Calculated properties

PtIr2Cu3 (P-6m2) (+0.75% biaxial strain in the (0001) plane) was studied in r2SCAN+SOC, where its electronic DOS in a window of about ±0.2 eV centered on the Fermi energy equals 0.973 states/eV per atom, its strain energy equals 2.463 meV atom⁻¹ and its mean in-plane normal stress in the tension-positive convention equals 3.546 GPa.

Within DFT-r2SCAN, ZnNi<sub>3</sub>Si<sub>2</sub> (No. 191) is found to have a volume per atom of 12.9 Å³ per atom.

Within DFT-HSE06, Y<sub>2</sub>GeSi<sub>2</sub> (No. 71) is found to have a volume per atom of 20.6 Å³ per atom.

Within r2SCAN+D4+SOC, Lu<sub>3</sub>LaS<sub>4</sub>TeSe (No. 1) is found to have an enthalpy of mixing ΔH<sub>mix</sub> from the C2/m end members Lu<sub>4</sub>S<sub>4</sub>TeSe and La<sub>4</sub>S<sub>4</sub>TeSe of 23.89 meV atom⁻¹.